Calculated properties

rearranged form of bare C54-TiSi2(001), after adsorbing 23.0 H per nm², removal of one surface atom as SiH4(g), 1.57 nm² supercell by r2SCAN+rVV10 (remark: not checked against measurements; a rebuilt layer, which a real surface needn't reach; an upper bound) -> ΔE_removal at the most favorable site found, with any ligands drawn from the surface 0.95 eV
Al(CH3)3F* → Al(CH3)2F* + CH3* on Rh(111) by harmonic transition-state theory on optB88-vdW//rev-vdW-DF2 (remark: the same calculation in rev-vdW-DF2 missed its lab check on barriers; the path may not begin at the reactant's pose; DFT didn't follow the whole path) -> log10 of the backward rate constant in site⁻¹ s⁻¹ at 300 °C and unit coverages 0.0
monoclinic (P21/c) Hf0.5Zr0.5O2 with La on 6.25% of the cation sites and compensating vacancies on 1.56% of the O sites, clamped to the polar phase's (001) plane at -2% biaxial strain, in its own lowest orientation, one quasi-random Hf15Zr15La2O63 cell by r2SCAN+rVV10 (remark: not checked against measurements) -> calculated band gap E_g (counting any defect levels) 4.0 eV
single gas-phase pair of neutral Sb and Hf atoms, spin-polarized (unrestricted), lowest state found by scalar-relativistic ωB97M-V (remark: unlike r2SCAN's) -> number of excess majority-spin electrons at a distance of 1.4 Å 1
alpha-quartz SiO2 [P3221], vacancy of Si next to interstitial H, charge -2, spin 1/2, about C1 symmetry, nucleus: H with 1 O at 1.07 Å, part of the defect, 2.52 Å from the atom with the most spin by DD-PBE0 on HSE06 geometries -> ¹H isotropic hyperfine coupling constant 0.18 MHz, axial component b of the ¹H hyperfine tensor (with A∥ = a + 2b) 5.05 MHz, local spin population from Voronoi analysis 0.003 electrons
the aqueous cleavage of the Si-O bond of Si(OH)3-OAl(OH)3⁻ (a cluster model of a silicate of Al) by water (helped by H3PO4), 3 further explicit waters, etchant at 1 mol/L, associative path by ωB97M-V/C-PCM//B3LYP-D4 (remark: this method missed its lab check; includes the metal's uptake of water; the metal may hold too few waters; forms with a further bridge, which can be much lower, were left out) -> free energy of the pre-reaction complex with respect to the isolated reactants at 25 °C -1.7 kJ/mol, ΔG‡(TS1) vs. separated reactants (Si–O formation, 25 °C) 67.4 kJ/mol, Gibbs free energy of the first intermediate (adduct) relative to the separated reactants at 25 °C 55.3 kJ/mol, Gibbs energy ΔG of the 2nd intermediate (addition complex) relative to the infinitely separated reactants at 25 °C 52.9 kJ/mol, free energy of the third transition state (Si-O bond breaking) with respect to the isolated reactants at 25 °C 52.6 kJ/mol, ΔG of the product complex vs. separated reactants (25 °C) -0.9 kJ/mol
bare Mo(110), surface Mo atom (bonded to 10 Mo, and to N and C of the adsorbate; 0.1 Å above the adsorbate-free surface's top heavy atom) beside the adsorbed product of the step NMe2* → MeN=CH2* + H* (earlier: NMe2 is adsorbed alone), coverage 0.89 per nm² by r2SCAN+rVV10 (remark: the product may have lower forms) -> minimum bond distance r_min(Mo–Mo) 2.66 Å, d_max(Mo–Mo) 3.20 Å, distance from surface Mo to the bonded N atom of the adsorbate 2.10 Å, distance from surface Mo to the bonded C atom of the adsorbate 2.47 Å
the transition state of the gas-phase oxygen transfer Ir(acac)(CO) + N2O → IrO(acac)(CO) + N2, singlet path; acac: acetylacetonate by ωB97X-D3(BJ) -> imaginary frequency magnitude 373 cm-1, Ir–N bond length for the shorter additional bond between the two reactants 1.94 Å, Mayer BO (Ir-N, shorter additional reactant–reactant bond) 0.71, Ir–N bond length for the longer additional bond between the two reactants 3.00 Å, Mayer bond order of the longer additional Ir-N bond between the two reactants 0.12, Hirshfeld fragment charge (first reactant) 0.35 e